Calculated properties

1. C$_{12}$H$_{8}$N$_{2}$O$_{6}$S in P2$_{1}$, No. 4: r2SCAN+rVV10 E$_{f}$ -0.13 eV/atom
2. Rh6In2C in Fm-3m: r2SCAN meta-GGA E$_{f}$ -0.26 eV/atom